Computed values

Formula & Symmetry & Case & Method & Result \\
\hline
Cs2IrOCl5 & Cmcm & - & r2SCAN+rVV10 and HSE06 & highest polar LO phonon frequency 822 cm⁻¹ \\
ZnBeS₂ & P4̄m2 & p-type conduction & r2SCAN+SOC & highest power factor normalised by the relaxation time at 300 K 9.8 ×10¹⁰ W/(m K² s); highest power factor normalised by the relaxation time at 600 K 34 ×10¹⁰ W/(m K² s); highest power factor normalised by the relaxation time at 900 K 68 ×10¹⁰ W/(m K² s) \\
K₄CdCl₆ (potassium hexachlorocadmate) & R3̄c & at T = 300 K & r2SCAN+rVV10 & third-order force as a percentage of the second-order force for classical thermal displacements 30; percentage contribution of four-phonon processes to the scattering of heat-carrying phonons 11; off-diagonal contribution to lattice thermal conductivity in percent 39 \\
PrYbSe₃ & Cmcm & at T = 600 K & r2SCAN+rVV10 & κ_L ∥ a (within one 100 nm grain) 1.3 W/m·K; grain-interior phonon thermal conductivity parallel to b at 100 nm grain size 0.64 W/m·K; grain-interior phonon thermal conductivity parallel to c at 100 nm grain size 0.74 W/m·K \\